First-principles data

Compound	System	Theory	Remark	Segregation energy from a substitutional site in bulk NiSi (negative if bound) [eV]
Si-site Cl substitution at the coincidence interface joining Pnma NiSi(010) to Ta-terminated WC-type TaN(0001)	substituting on the most compressed Si site, one solute atom per 1.42 nm², matched at 5:19 surface cells, rotated by 7.4°, TaN strained by 3.5% and -3%	r2SCAN meta-GGA	not checked against measurements; an idealized interface, with no sites tried inside the TaN	0.76
Mn on the Ni site at the (111) twin boundary in MnP-type NiSi	Ni substitutional site, 1.3 Å off the boundary plane, 1 solute/1.14 nm²	r2SCAN meta-GGA	not checked against measurements	0.01